AgBiFe2O6(O2) (P1), (111) surface, ending in O over O and FeO, from the bulk band edges
functional: r²SCAN
ionisation energy: 5.99 eV

CuOSeY (P4/nmm, #129), (101) facet, outermost layer Y, subsurface CuO, from the bulk band edges
functional: HSE06
ionisation energy: 3.69 eV

Sc2(CN2)3 (R-3c), (01-12) surface, ending in N over C, from the bulk band edges
functional: r²SCAN
ionisation energy: 6.98 eV

Mo₃S₄Se₄W (P3m1, #156), (0001) facet, outermost layer S, subsurface Mo, S and Se, from the bulk band edges
functional: r2SCAN+rVV10
ionisation energy: 5.35 eV